First-principles data

rev-vdW-DF2 run on scission of SiN(CH₃)₂* into N(CH₃)₂* and Si* on the (100) face of the δ phase of Ni₂Si terminated by Ni (axes b < a < c) finished: N-Si distance in the transition state (breaking bond) = 2.71 Å, magnitude of the transition state's imaginary frequency (rigid slab) = 143 cm-1, net Bader charge on the adsorbate in the transition state = -0.17 e, zero-point correction to the forward barrier = -0.03 eV
rev-vdW-DF2 run on *SiH₂N(C(CH₃)(NCH₃))(CH₃) → *Me-amd + *SiH₂ on CoSi(100) (Co/Si-term.), Me-amd: N,N'-dimethylacetamidinate finished: N-Si distance in the transition state (breaking bond) = 2.44 Å, magnitude of the transition state's imaginary frequency (rigid slab) = 103 cm-1, net Bader charge on the adsorbate in the transition state = -0.36 e, zero-point correction to the forward barrier = -0.03 eV